Simulation summary

rev-vdW-DF2 run on LiH2I [P2_1/m], (001) plane strained biaxially by -0.75% finished: longest center-to-vertex distance in the H coordination polyhedron = 0.766 Å, relative change in the (001) interplanar spacing = 0.964 %
rVV10 run on LuScH2ClI3 [P3m1] (remark: doubtful) finished: average electron effective mass = 1.06 m_e
HSE06 run on BTl3Al3Sb7 [R3m] finished: computed electronic band gap = 0.00 eV
HSE06+D3 run on scandium oxyfluoride [Pmmn] finished: computed minimum direct energy gap = 6.575 eV
r²SCAN run on SrAu2B2 [Fddd] finished: ΔEf = 0.06 eV atom⁻¹
rVV10 run on C6H8B2Te4 [P-1], pressure: 2 GPa finished: average electron effective mass = 0.68 m_e
PET-OMat-S (machine-learned potential) run on germanium disulfide [I-42d], uniaxial [001] strain of +3% finished: E_strain = 1.239 meV/atom, uniaxial stress (+ tensile, − compressive) = 0.523 GPa
PBEsol run on In4NPSb2 [R3m] finished: ΔEf = 0.14 eV atom⁻¹